When P on the Al site in corundum (Al2O3) (most stable configuration of each charge state) is calculated with DD-r2SCAN (remark: not checked against measurements), the defect relaxation volume for q = 0 is 7.4 Å3, the formation energy sensitivity to equibiaxial tensile strain in the (001) plane for the defect with charge 0, ∂E_form/∂ε is -77 meV/% and the formation energy change per unit tensile strain under [100] uniaxial stress, defect charge 0 is -27 meV/%. We ran DD-r2SCAN on Sn on the Zr site in baddeleyite (ZrO2) (most stable configuration of each charge state) (remark: not checked against measurements) and found that its defect relaxation volume for q = 0 is -0.4 Å3, its formation energy sensitivity to equibiaxial tensile strain in the (001) plane for the defect with charge 0, ∂E_form/∂ε is 49 meV/% and its formation energy change per unit tensile strain under [100] uniaxial stress, defect charge 0 is 4 meV/%.